Simulation summary

When scandium oxide chloride (ScOCl) (P4/nmm) is calculated with GGA-PBEsol, the lowest q = 0 optical phonon frequency ν_opt (minus sign if imaginary) is 53.05 cm-1, the ε_∞ (isotropic average) is 4.264, the polarization-averaged long-wavelength refractive index is 2.065 and the birefringence Δn (n_e − n_o) is -0.298.
We ran SevenNet-l3i5 (machine-learned potential) on CoAg (Pm-3m) and found that its ΔE_f is 0.53 eV/atom.
We ran GGA-PBEsol on inverse spinel magnesium gallium oxide (Imma) (+1.5% strain applied along the [001] axis) and found that its distance from magnesium to the furthest atom in its first coordination sphere is 2.082 Å and its average transverse strain is -0.506 %.
We ran GGA-PBE on In2NAs (R3m) and found that its average DOS within approximately ±0.2 eV of the Fermi level is 0.196 states/eV per atom and its average band velocity magnitude at E_F is 3.624 10⁵ m/s.
We ran GGA-PBEsol on HfW2TiO8 (Pmmm) and found that its calculated energy gap is 0.00 eV.
We ran GGA-PBE on GaAlP2 (P3m1) (-0.75% uniaxial strain along [11-20]) and found that its conduction-band effective mass is 0.36 m_e.
When ThPt2Si2 (P4/nmm) (-1% biaxial strain in the (001) plane) is calculated with GGA-PBEsol, the average DOS within approximately ±0.2 eV of the Fermi level is 0.339 states/eV per atom, the elastic strain energy is 2.521 meV per atom and the direction-averaged in-plane stress σ_ip (positive for tension) is -2.418 GPa.
We ran r2SCAN meta-GGA on PbSrGe2O6 (P4/mmm) and found that its bulk modulus is 193 GPa.
When calcite-type gallium orthoborate (ε_biax = +1% in the (10-10) plane) is calculated with GGA-PBEsol, the conduction-band effective mass is 0.56 m_e.
When HfTaN (Pm) (Pm atomic arrangement with 50% mixed pairs) is calculated with DFT-LDA, the average DOS within approximately ±0.4 eV of the Fermi level is 0.378 states/eV per atom.
We ran HSE06 hybrid DFT on a free-standing 2D crystal of BiSbSe3 (+2.4% in-plane biaxial strain) (remark: doubtful) and found that its ionization potential is 6.30 eV.
When TaNbV2O10 (Amm2) (ε_biax = +1% in the (001) plane) is calculated with SevenNet-l3i5+D3(BJ) (machine-learned potential), the average volume per atom is 16.2 Å³ per atom.
When WC-type NbN (P-6m2) (+2.25% biaxial strain in the (0001) plane) is calculated with DFT-LDA (remark: without LO-TO splitting), the highest Γ-point phonon frequency is 537 cm-1.
We ran PBE+D3(BJ) on CdI2-type magnesium dibromide and found that its elastic constant C33 is 22.21 GPa, its elastic constant C44 is 5.24 GPa and its Poisson's ratio (Voigt–Reuss–Hill average) is 0.257.
When ZrNb3C2N2 (P-3m1) (P-3m1 atomic arrangement with 25% mixed pairs) is calculated with SevenNet-l3i5 (machine-learned potential), the arithmetic mean of the Voigt and Reuss shear moduli is 142.9 GPa, the Young's modulus (Voigt–Reuss–Hill average) is 367.6 GPa, the largest normal-mode wavenumber at the simulation cell's Brillouin-zone center is 816.5 cm-1, the energy relative to the P3m1 ordering is 0.681 meV per atom, the Poisson's ratio (Voigt–Reuss–Hill average) is 0.286 and the polycrystalline longitudinal sound velocity is 7.927 km s⁻¹.
We ran MACE-MPA-0 (machine-learned potential) on Ga2AlInAsP3 (Cm) and found that its ΔE_f is -0.40 eV/atom.